First-principles data

Compound  Space group  Case  Method  Result
Pd3Sb  Fm-3m  -  DFT-r2SCAN  atomic volume 16.4 Å^3/atom
ScBH  R-3m  -  r2SCAN+rVV10  atomic volume 9.4 Å^3/atom
Eu3MgSi2O8  C2/c  -  a learned potential, at 300 K with vibrations, on a structure that the potential relaxed and DFT didn't  MLIP atomic volume at room temperature with phonon contributions 12.77 Å^3/atom
Ca3Rh4Ge4  I-43m  -  r2SCAN, from the Fermi surface  average unscreened plasma frequency 2.60 eV
ArTiH2Se4  Pmn21  element: Se  DFT-r2SCAN  mean screening shift of the Se 3d5/2 core level 0.69 eV
Ti2NbN3  P-3m1  -  DFT-r2SCAN  magnetization M 0.00 μ_B/atom
BaIn4  I4/mmm  -  phonons alone in PBEsol, at 300 K  electronic mean free path ℓ at room temperature 11.9 nm
SrIn6Al  Fm-3m  -  DFT-PBEsol  magnetization M 0.00 μ_B/atom
BaAlSiBi  I4/mmm  -  DFT-r2SCAN  atomic volume 29.0 Å^3/atom
MgTi3ON3  P4/mmm  -  DFT-PBEsol  phonon-limited resistivity along the most conductive direction at room temperature 15.28 micro-ohm cm; electrical resistivity anisotropy ratio (max/min) 50.94; electrical resistivity of a square nanowire 8 nm wide at room temperature 21.8 micro-ohm cm
Ac2Al2I  R-3m  -  r2SCAN+rVV10  magnetization M 0.00 μ_B/atom
PbO  Pnma  -  r2SCAN+rVV10  E_hull (compound itself excluded from the hull) 35 meV/atom